First-principles data

## amorphous SiO2 with 4.1 OH per nm², reaction Mo(CO)6 → Mo(CO)5* + CO at a full inhibitor layer of trimethoxy(propyl)silane (bound by Si(nPr)(OMe)3 + H* → SiC5H13O2* + CH4O; 2.8 per nm²), less one molecule per cell,, 1.45 nm² cell, gas at 10 Pa
transition-state theory on optB88-vdW//r2SCAN+rVV10 results
remark: not checked against measurements; one patch of a glass that a learned potential made; the slab has a lower form; with estimated vibrations
Arrhenius activation energy at 250 °C, relative to the adsorbed state: 1.15 eV
log10 of the forward rate constant from the adsorbed state (s⁻¹) at 250 °C: 0.6
log10(k_rev/s⁻¹) at 250 °C: 8.3
log10 of the probability of reaction per gas-surface collision at 250 °C: -7.9

## amorphous Si3N4 film surface with NH2 and NH site densities of 4.3 and 4.3 nm⁻², respectively, reaction N-H* + Hf(NMe2)4 → N-Hf(NMe2)3* + HNMe2 (Hf(NMe2)4 = tetrakis(dimethylamido)hafnium) at a full inhibitor layer of butanoic acid (bound by nPrCOOH + NH2* → C4H7O2* + NH3; 4.3 per nm²), less one molecule per cell,, supercell area 1.16 nm², p_gas = 10 Pa
transition-state theory on r2SCAN+rVV10 results
remark: not checked against measurements; an unconfirmed saddle; its edge-sharing tetrahedra may be unusually reactive; one patch of a glass that a learned potential made; the slab has a lower form; with estimated vibrations
Arrhenius activation energy at 250 °C, relative to the adsorbed state: 1.85 eV
log10 of the attempt frequency for reaction from the adsorbed state in s⁻¹ at 250 °C: 8.6
log10 of the forward rate constant from the adsorbed state (s⁻¹) at 250 °C: -9.2
log10 of the probability of reaction per gas-surface collision at 250 °C: -21.9